Simulation summary

Q: What does r²SCAN+rVV10 give for a full inhibitor layer of acetic acid (bound by AcOH → C2H3O2* + ½ H2) on bare Cu(111) (1.48 nm² cell, 6.7 molecules per nm²) (remark: this method missed its lab check on layers' densities and losses)?
A: The mean ΔE_rxn per molecule is -0.89 eV and the ΔE for re-adding the most weakly bound molecule to the layer is -0.86 eV.